1. a-InGaZnO (In:Ga:Zn = 1:3:2), O atom (bonded to 1 In and 2 Ga; 3.92 Å from the defect) at an O vacancy holding two H (charge +2; as one H on metal and a hydroxyl; the missing O was bonded to 1 In, 1 Ga and 2 Zn; nearest metals Ga at 1.7 Å, Zn at 2.1 Å, Zn at 2.3 Å, In at 2.8 Å and Ga at 3.5 Å): LAK on r2SCAN geometries (remark: such values missed their lab check; a learned potential made the glass) ¹⁷O QCC (C_Q) 4.72 MHz